Within GFN1-xTB (tight binding), CSi5N8 [R-3m, No. 166] is found to have an effective mass of electrons of 0.52 m0. Within PBE, Sn2PbBaO6 [Amm2, No. 38] (+2% (001) biaxial strain) is found to have an effective mass of electrons of 0.21 m0. Y2InSc2N5 [Immm, No. 71] was studied in r²SCAN, where its effective mass of electrons equals 0.35 m0. PbFCl-type BaFI (under uniaxial strain of -2.25% in the [110] direction) was studied in PBE, where its effective mass of electrons equals 0.55 m0. AlInSb2 [P3m1, No. 156] was studied in PBEsol, where its effective mass of electrons equals 0.04 m0. SnZrBa2O6 [P4/mmm, No. 123] (under uniaxial strain of -1.5% in the [001] direction) was studied in PBEsol, where its effective mass of electrons equals 0.32 m0. Within vdW-DF-C09, HfTiPb2O6 [P4mm, No. 99] is found to have an effective mass of electrons of 0.77 m0. A 2D slab of AlSe was studied in PBEsol+D3(BJ), where its effective mass of electrons equals 0.33 m0.